According to r²SCAN, CdIn4Sn (Cmmm) has a volume of 25.9 Å³ per atom.
According to r²SCAN+rVV10, WB2S4 (P-3m1) has a volume of 15.6 Å³ per atom.